DFT results

Calculations on a Zn atom (bonded to 3 O; to 4 O without the defect; 2.68 Å from the defect) at an O vacancy (charge +2; the missing O was bonded to 1 In and 2 Zn; nearest metals Zn at 2.6 Å, Zn at 2.7 Å, In at 3.1 Å, Zn at 3.5 Å and Ga at 3.6 Å) in InGaZnO4 (amorphous, quench rate = 270 K/ps) with r²SCAN (remark: not checked against measurements; a learned potential made the glass; includes a lasting rearrangement of the glass; without the cell's charged background, about 0.2 eV higher per unit of positive charge; with the core hole its sign may differ) yield an initial-state ΔBE(Zn 1s) vs. the Zn mean in the defect-free film of 0.84 eV and an initial-state contribution to the Zn 1s binding energy shift, referenced to the same atom with no defect present of 0.76 eV.